First-principles data

Calculations on rhombohedral Si2CrMo2N5 (space group No. 160) with DFT-r2SCAN (remark: not the ground state; doubtful: it includes the strain energy of another functional's geometry) yield a formation energy of -0.44 eV/atom.